crystal & symmetry & method & result \\
\hline
TiWCo3Pt3 & P-4m2 & r2SCAN & electronic density of states near the Fermi level (within about 0.4 eV) 0.636 states/eV per atom; spin polarization near the Fermi level -29.86 %; maximum local spin moment 1.838 μ_B \\
Sc2C & P-3m1 & r2SCAN & unit cell dimension a 3.323 Å; lattice parameter c 5.661 Å \\